Crystal  Symmetry  Case  measured  Method  Remark  Magnetic moment [μB/atom]
V8Mn2O15F5  Amm2  -  -  PBE+U  -  0.63
BCoMn  Pnma  keeping the MnCoP lattice  -  DFT (LDA)  -  1.21
monoclinic Cr3Te4  -  magnetic moments reversed on every other (010) plane  Cr3Te4 (monoclinic, C2/m): saturation moment per atom = 0.986 μB  DFT-HSE06  -  0.00
AlC2InMn4  P-6m2  -  -  DFT-PBEsol  -  0.88
Mn2PdPt  Pmmm  -  -  DFT (LDA)  -  0.00
Co2PdPt3Si3  Amm2  -  -  BLYP  -  0.23
Co3Ni2Pd  P3m1  -  -  DFT-PBEsol  -  1.14
Fe2W  P63/mmc  +1.2% shear strain between [0001] and [1-100]  -  DFT-PBEsol  doubtful  0.40
MnIr2NiAl4  Cmmm  on the lattice of MnCo2NiAl4  -  PW91  -  0.11
rhombohedral FeLaO3  -  biaxial ε∥ = -1.5%, (0001) plane  unstrained FeLaO3 (orthorhombic perovskite, Pnma): saturation moment per atom = 0.0088 μB (single crystal, in a saturating field, weak ferromagnetic moment of canted antiferromagnet, bulk)  DFT-PBE  -  0.00
C4SiTi6V  P-6m2  -  -  rSCAN  -  0.10
ilmenite-type MnNiO3  -  biaxial ε∥ = -1.6%, (11-20) plane  unstrained MnNiO3 (R-3): saturation moment per atom = 0.152 μB (0 K)  PBE+U  -  0.20